Computed values

r²SCAN gives HfTi3N2 (space group P-3m1, trigonal) an interband contribution to ε2 at 0.5 eV of 33, an interband contribution to ε2 at 0.75 eV of 23, an interband contribution to ε2 at 1 eV of 24, an interband contribution to ε2 at 1.25 eV of 20, an interband contribution to ε2 at 1.5 eV of 20 and an interband contribution to ε2 at 2 eV of 18.
r²SCAN predicts that Y3Cu3Al (space group C2/m, monoclinic) has an average Bader volume of Y of 18.2 Å³, an average Bader volume of Cu of 25.5 Å³ and an average Bader volume of Al of 15.1 Å³.
r2SCAN+rVV10 predicts that TaRuS4 (space group Amm2, orthorhombic) has a calculated E_gap of 0.00 eV.
r²SCAN gives SrSc4S6 (space group Cmcm, orthorhombic) a shear modulus G of 47.4 GPa, a Young modulus of 119 GPa, a Poisson's ratio ν of 0.25, a mass density of 3.43 g/cm^3, a bulk modulus B of 79.1 GPa and a universal anisotropic index of 0.29.
r²SCAN gives h-ZrRuAs a Bader partial charge averaged over Zr sites of 1.60 e, a Bader partial charge averaged over Ru sites of -0.59 e and a Bader partial charge averaged over As sites of -1.01 e.
r2SCAN+U+rVV10 predicts that TiF (space group R-3m, rhombohedral) has an ε′(633 nm) of 11 and an imaginary part of the dielectric function at 633 nm of 13.
r2SCAN shifted to the HSE06 gap with spin–orbit coupling gives Pb2In3PaTe6 (space group C2/m, monoclinic) a n(0) of 3.97, an electronic contribution to the dielectric constant of 15.7, a RI at 589 nm of 4.75, an optical birefringence (λ → ∞) of 0.116, a birefringence at a wavelength of 589 nm of 0.199 and a direct absorption edge (α = 1 μm⁻¹) of 1.24 eV.
r²SCAN predicts that Ca2Pd2Al (space group Immm, orthorhombic) has an electronic DOS at the Fermi energy of 0.41 per eV per atom.
r²SCAN predicts that Ca3PtAl3Ge2 (space group P-62m, hexagonal) has a R(450 nm) of 43 %, a R(550 nm) of 53 %, a R(633 nm) of 49 % and a R(650 nm) of 49 %.
r2SCAN+U predicts that Fe12O13 (space group P1) has a net magnetization of 0.00 μB/atom.
r2SCAN+rVV10 gives Y3InO (space group P1, triclinic) a Bader partial charge averaged over Y sites of 1.23 e, a Bader partial charge averaged over In sites of -2.00 e and a Bader partial charge averaged over O sites of -1.53 e.
r2SCAN+rVV10 predicts that CaLa2Bi2 (space group P4/mbm, tetragonal) has a La quadrupolar coupling constant CQ (absolute value) of 37.1 MHz, a position of the highest-frequency peak in the lanthanum NQR spectrum of 7.79 MHz, a Bi-site Vzz of 4.53 ×10²¹ V/m², a bismuth electric field gradient (EFG) asymmetry parameter of 0.34, a Bi quadrupolar coupling constant CQ (absolute value) of 46.2 MHz and a position of the highest-frequency peak in the bismuth NQR spectrum of 7.62 MHz.
r2SCAN+rVV10 predicts that Cs3La3UTe8 (space group R-3m) has a volume of 44.8 Å³/atom.
r²SCAN predicts that YPdAgIn (space group F-43m, cubic) has a formation energy per atom of -0.62 eV/atom.
r²SCAN gives HfAgZn14 (space group Amm2, orthorhombic) an ε′(633 nm) of -15 and an imaginary part of the dielectric function at 633 nm of 34.
r²SCAN predicts that LaYAl2 (space group Imm2, orthorhombic) has an occupation n_5d per La atom of 2.4, an EF-referenced center of mass of the occupied La 5d partial DOS of -1.55 eV, an occupation n_4f per La atom of 0.1, an EF-referenced center of mass of the occupied La 4f partial DOS of -1.01 eV, an occupation n_4d per Y atom of 2.0 and an EF-referenced center of mass of the occupied Y 4d partial DOS of -1.48 eV.